Computed values

Calculations on the reaction [C5H13O2Si]* + Ru(PhEt)(Et-chd) → [C5H13O2Si]Ru(PhEt)* + Et-chd (Ru(PhEt)(Et-chd) = (1-ethyl-1,4-cyclohexadiene)(ethylbenzene)ruthenium) at a full inhibitor layer of trimethoxy(propyl)silane (bound by Si(nPr)(OMe)3 + H* → SiC5H13O2* + CH4O; 2.8 per nm²) on amorphous SiO2 film surface with an areal OH density of 4.1/nm² (supercell area of 1.45 nm²) with r2SCAN+rVV10 (remark: not checked against measurements; crowded by its periodic images; from a constrained structure, not a true saddle; one patch of a glass that a learned potential made; the constraint may raise the top; the slab has a lower form; the true top may be higher) yield an E_TS − E_IS, with the adsorbed state as initial state (IS) of 2.90 eV.